First-principles data

When the HoPd2Si(110) surface (space group Pnma) is calculated with r²SCAN, the γ_surf is 1.46 J/m².

We ran r²SCAN on the CuAl2-type iron digermanide(110) surface and found that its γ_surf is 1.11 J/m².

When the Ca5LaGe3(0001) surface (space group P3m1) is calculated with GGA-PBEsol, the γ_surf is 0.55 J/m².

We ran r2SCAN+rVV10 on the Al2GeSe(110) surface (space group I-42d) and found that its γ_surf is 0.85 J/m².

When the Mg2Ni3Ga(11-23) surface (space group R-3m) (ISPIN = 1) is calculated with r²SCAN, the γ_surf is 1.69 J/m².

We ran r²SCAN on the (10-12) surface plane of barium aluminum niobate (Ba2AlNbO6) (space group P63/mmc) (remark: may be polar) and found that its γ_surf is 1.29 J/m².

We ran r²SCAN on the (11-1) surface of LiSrLa3ZnSb2O12 (space group Pc) (remark: may be polar) and found that its γ_surf is 1.37 J/m².

When the CuV4S8(100) surface (space group F-43m) is calculated with r²SCAN, the γ_surf is 0.25 J/m².

We ran r2SCAN+rVV10 on the Al13AsP10S3(12-30) surface (space group P3) (remark: may be polar) and found that its γ_surf is 1.04 J/m².

When the Ba2BiAlSeS4(100) surface (space group Pnma) is calculated with r2SCAN+rVV10, the γ_surf is 0.53 J/m².

When the Mg34SiTe36(100) surface (space group P-4m2) is calculated with r2SCAN+rVV10 (remark: perhaps lowered by a distortion), the γ_surf is 0.55 J/m².

We ran r2SCAN+rVV10 on the (0001) surface plane of ruthenium(II) bromide (RuBr2) (space group P-3m1) and found that its γ_surf is 0.15 J/m².

We ran r²SCAN on the LaYCoAlO6(012) surface (space group Pc) (ISPIN = 1) (remark: may be polar) and found that its γ_surf is 1.77 J/m².

When the RaCu2ThS4(10-1) surface (space group C2/m) is calculated with r²SCAN, the γ_surf is 0.41 J/m².

When the Fe2Ga(103) surface (space group I4/mmm) is calculated with r²SCAN, the γ_surf is 1.88 J/m².

We ran r²SCAN on the PbGd2ZrO7(101) surface (space group Imma) (remark: may be polar) and found that its γ_surf is 1.03 J/m².

We ran r²SCAN on the (11-22) surface plane of rhodium silicide (RhSi) (space group P63/mmc) (remark: perhaps lowered by a distortion) and found that its γ_surf is 1.31 J/m².

We ran r2SCAN+rVV10 on the ordered Ge0.75Si0.25(01-12) surface (space group P3m1) (remark: may be polar) and found that its γ_surf is 1.42 J/m².

When the SrY2Rh9(01-15) surface (space group R-3m) is calculated with r²SCAN, the γ_surf is 1.85 J/m².

When the (100) surface of NiAl2O4 (space group Imma) is calculated with r²SCAN, the γ_surf is 1.79 J/m².

When the (100) surface plane of scandium oxyorthosilicate (Sc2SiO5) (space group C2/c) is calculated with r²SCAN, the γ_surf is 1.15 J/m².

We ran r²SCAN on the Rb31BaAcTi7O32(100) surface (space group P1) and found that its γ_surf is 0.40 J/m².

We ran r2SCAN+rVV10 on the KCuHfS3(130) surface (space group Cmcm) and found that its γ_surf is 0.58 J/m².

When the (1-10) surface plane of antimony triazide (Sb(N3)3) (space group P-1) is calculated with r2SCAN+rVV10, the γ_surf is 0.18 J/m².